According to DFT (r2SCAN), trigonal As₂CaIr₂ in P3₂21, #154 has an energy offset between the first and second valence bands of 0.19 eV.
At the DFT (r2SCAN) level, tetragonal Li₃PPt₂ in I4₁/amd, #141 shows a nearest-neighbour Li–Pt distance of 2.48 Å, a nearest-neighbour Pt–P distance of 2.48 Å and a nearest-neighbour Li–Li distance of 2.56 Å.
At the DFT (r2SCAN) level, orthorhombic In₃LaRhZn in Pmma, #51 shows a real part ε1 of the complex permittivity for 633 nm light of -0.68 and an imaginary relative permittivity (2nk) at 633 nm of 29.
According to DFT (r2SCAN), hexagonal Ge₂IrZr₆ in P-62m, #189 has an unscreened Drude plasma frequency ħω_p of 3.14 eV, a minimum unscreened plasma energy over polarizations of 2.41 eV, a position of the lowest plasmon resonance of 17.52 eV, a plasmonic quality factor −ε1/ε2 at 633 nm of 0.00, an opaque-surface solar absorptance α_sol of 42 % and a fraction of daylight transmitted by a 10-nm-thick film of 23 %.